formula, system, functional, remark, per-cell infrared absorption intensity summed over x and y in the surface plane [km/mol]
"clean, 2×1-reconstructed (001) face of silicon", "band of the Si-Si stretch of SiH bonded to two Cl and Si (mixed with the motion of the slab's own bonds; symmetric Si-Cl stretch of Cl bonded to Si; one mode per cell) at the reacting site after the step SiH2Cl2(g) → SiHCl2* + H* (at the two atoms of one dimer (bare Si and bare Si)), 2.4 nm² supercell", DFT (PBEsol), "not checked against measurements; the product may have lower forms; rough, from few k-points", 2.3